Computed values

1. InHf4N3 (space group P6_3/mmc): r2SCAN net spin moment 0.00 μB/atom
2. RuAl (110) on top of LiAlO2 (100) (γ-LiAlO2 structure): r2SCAN+rVV10 with HSE06 band edges E_c − E_F at the interface 2.71 eV
3. Sr2B2O5 (001) on AlSb (110): r2SCAN+rVV10 with HSE06 band edges valence band lineup (film measured from the substrate) -3.14 eV, conduction band lineup (film measured from the substrate) 1.48 eV
4. P63/mmc WSe2(0001) on P4/nmm NdSF(001): r2SCAN+rVV10 with HSE06 band edges (remark: 4f levels left out) valence band lineup (film measured from the substrate) 1.82 eV, conduction band lineup (film measured from the substrate) 1.18 eV
5. PbSe (100) on RbH (100), lattice match 2: r2SCAN+rVV10 with HSE06 band edges valence band lineup (film measured from the substrate) 1.45 eV, conduction band lineup (film measured from the substrate) -2.14 eV
6. CaMoO4 (001)/PrN (100): r2SCAN+rVV10 work per unit area to separate the interface into two free surfaces 0.808 J/m^2, minimum interfacial distance 2.60 Å, interface dipole (ID) 0.502 eV
7. ZrGe2 (zirconium digermanide) (space group Cmcm): r2SCAN+rVV10 adhesion energy per unit area on MgO(001) at the r²SCAN+rVV10 level 0.68 J/m^2, excess energy per unit area of the interface with MgO(001) (r²SCAN with rVV10 nonlocal correlation) 2.08 J/m^2, wetting ratio with the (001) surface of MgO calculated using r2SCAN with rVV10 nonlocal correlation 0.23
8. CuGe (space group Imma): r2SCAN bulk modulus K 106 GPa
9. Sc2O2S (0001)/CdTe (110), lattice match 3: r2SCAN+rVV10 work per unit area to separate the interface into two free surfaces 0.215 J/m^2, minimum interfacial distance 2.31 Å, interface dipole (ID) -0.298 eV
10. Cr3W electrode on HfO2: r2SCAN (remark: a learned potential made the glass) vacuum WF of the gate electrode with the dielectric removed 4.12 eV, rigid work of separation 3.18 J/m^2
11. HfSSe on MoSSe: r2SCAN+rVV10 interlayer binding energy 15.7 meV Å⁻², interlayer spacing 3.51 Å, interfacial dipole shift 0.0553 eV
12. Sb in contact with Si (001): r2SCAN with HSE06 band edges E_c − E_F at the interface 0.231 eV, E_F − E_v at the interface 0.888 eV; vs lab value: Sb on Si: Schottky barrier for electrons 0.3 eV (100 to 200 K, n-type, polycrystalline contact, (111) and (100) faces, C-V), Schottky barrier for holes 0.73 eV (p-type, polycrystalline contact)